band alignment (HSE06, as a correction to r2SCAN+rVV10) predicts that the (001) surface of Rb4Bi2Si2O7(CO3)2 [C2] (against: Si) has an electron barrier height Φ$_e$ from Si at the most stable surface calculated with HSE06 of 4.35 eV, a HSE06 hole barrier Φ$_h$ from Si at the lowest-energy surface of -0.16 eV and a minimum band offset relative to silicon (HSE06) of -0.16 eV.